Simulation summary

## Ti6Al2C in Fm-3m, (111) surface, 14.1 Å film
DFT-HSE06 results
theoretical band gap: 0.0 eV

## ilmenite cadmium metastannate in #148
TASK results
theoretical widest gap near the Fermi level: 2.744 eV
theoretical gap between filled and empty levels: 2.744 eV
experiment: band gap 3.07 eV (ilmenite)

## SrSnTeO6 in #149
DFT-HSE06 results
volume: 15 Å³/atom

## Ca6VO8 in #139, neutral interstitial calcium, supercell size: 30 atoms
OFR2 results
spin polarisation near the Fermi level: 99.99 %
net spin moment of the cell: 4 μB
largest spin moment on one atom: 1.858 μB

## InGa2P2Sb in #8, (0 1 0) slab, 4.1 Å slab
SCAN+rVV10 results
ionization energy: 5.4 eV

## Fe3CoNi6 in #11
MEAM (force field) results
shear modulus (Hill average): 80.63 GPa
Young's modulus (Hill average): 210.6 GPa
Poisson's ratio (Hill average): 0.306
longitudinal speed of sound in a polycrystal: 5.835 km/s
transverse speed of sound in a polycrystal: 3.084 km/s
elastic Debye temperature: 456.9 K

## BiPO4 (bismuth orthophosphate) in #63, (1 0 0) slab, 3.5 Å slab
PBEsol+D3(BJ) results
ionization energy: 7.3 eV

## Fe5Al6 in Immm, (001) surface, 17.7 Å film
PET-OMat-S (machine-learned potential) results
surface energy: 1.8 J/m2

## SrHN in #107, (1 1 0) slab, 7.9 Å slab
r2SCAN+SOC results
remark: doubtful: this method may have relaxed the cell to another structure than the given one
surface energy: 0.3 J/m2

## Sc4BBrCl4 in #12, (0 1 0) slab, 7.1 Å slab
DFT-PBEsol results
density of states within about 0.2 eV of the Fermi level: 0.610 states/eV per atom

## La2RuSi in R3m, (11-20) surface, 6.3 Å film
DFT-r2SCAN results
density of states within about 0.2 eV of the Fermi level: 0.751 states/eV per atom

## CoV in #221
DFT-PBEsol results
density of states within about 0.4 eV of the Fermi level: 1.216 states/eV per atom
spin polarisation near the Fermi level: 44.87 %
largest spin moment on one atom: 1.225 μB